First-principles data

GGA-PBEsol predicts that Ag3Pd5Ni2 (No. 6) has a mean separation ⟨d⟩ between palladium and its 12 closest neighbors of 2.749 angstrom and a mean separation ⟨d⟩ between silver and its 12 closest neighbors of 2.743 angstrom.
r²SCAN predicts that Mo2PdIr5 (No. 38) has a mean separation ⟨d⟩ between palladium and its 12 closest neighbors of 2.735 angstrom.